Computed values

Compound; Symmetry; Functional; Result
Pd2Ni6N; #225; r²SCAN; "real part of the dielectric function at 633 nm -9.7; imaginary part of the dielectric function at 633 nm 23"
CaAu2Ga; P63/mmc; r²SCAN; "average QTAIM charge of Ca 1.45 e; average QTAIM charge of Au -0.93 e; average QTAIM charge of Ga 0.40 e"
C18H26CuN4O8S2; #2; r2SCAN+rVV10; "number of 2p electrons per nitrogen atom in filled states 3.5; centroid of the occupied N 2p PDOS (E_VBM = 0) -5.87 eV; number of 1s electrons per hydrogen atom in filled states 0.6; centroid of the occupied H 1s PDOS (E_VBM = 0) -6.15 eV; number of 3d electrons per copper atom in filled states 9.3; centroid of the occupied Cu 3d PDOS (E_VBM = 0) -2.00 eV"
C12H7CuF5N; P-1; r2SCAN+rVV10; "electric field gradient Vzz at N -5.68 ×10²¹ V/m²; N-site field-gradient asymmetry parameter 0.04; magnitude of e²qQ/h at the N site 2.81 MHz; highest NQR transition frequency for N 2.13 MHz; electric field gradient Vzz at Cu -15.4 ×10²¹ V/m²; Cu-site field-gradient asymmetry parameter 0.09"